[r²SCAN] YNbSi (space group I4/mmm, no. 139): magnetic moment = 0.0 μB per atom
[r²SCAN+rVV10] niobium(V) oxychloride (NbOCl₃) (space group Cc, no. 9): magnetic moment = 0.0 μB per atom
[r²SCAN] Th₃PoO₈ (space group Pm3̄m, no. 221): magnetic moment = 0.0 μB per atom
[r²SCAN+rVV10] Tl2TaOF5 (space group Cm): magnetic moment = 0.0 μB per atom
[GGA-PBE] SrRu2As2 (space group I4/mmm): magnetic moment = 0.0 μB per atom
[r²SCAN] NiRhBiTe (space group P3m1, no. 156): magnetic moment = 0.0 μB per atom
[r²SCAN+rVV10] LiBiCdCl₆ (space group P312, no. 149): magnetic moment = 0.0 μB per atom
[r²SCAN] ReO(PO4) (space group P4/n): magnetic moment = 0.0 μB per atom
[r²SCAN] NaCl-type thorium mononitride: magnetic moment = 0.0 μB per atom
[r²SCAN+rVV10] ordered CuAlSe₀.₅S₁.₅ (space group C2, no. 5): magnetic moment = 0.0 μB per atom
[r²SCAN] LaIrZnSn₂ (space group P4/nmm, no. 129): magnetic moment = 0.0 μB per atom
[r²SCAN] ZrNbCo₂As₂ (space group P2₁/m, no. 11): magnetic moment = 0.2 μB per atom